Crystal, Space group, Case, Method, Remark, Result
W4MoGe5Si5, Cm, -, PBEsol+DMFT, -, maximum PM-phase persistent d-shell moment 0.027 Bohr magnetons; largest instantaneous d-shell moment m_inst 1.685 Bohr magnetons
RhAuSn2(11-20) surface, P-3m1, d_slab = 10.4 Å, r²SCAN+rVV10, -, "near-Fermi-level density of states (DOS, window half-width ≈ 0.2 eV) 0.457 states/eV per atom"
TiTaPt2Al4, Pmm2, "Vac_Pt^× (next to 6 Al, 2 Pt, 2 Ta and 2 Ti), simulation box of 32 atoms", r²SCAN+D3(BJ)-ATM, -, "near-Fermi-level density of states (DOS, window half-width ≈ 0.4 eV) 0.608 states/eV per atom"
In2Al4AsSb5, P1, "Vac_Al^× (site 3 of 4), pure-element reservoirs, 24-atom supercell", HSE06, doubtful: it includes the strain energy of another functional's geometry, defect formation enthalpy ΔHf 3.20 eV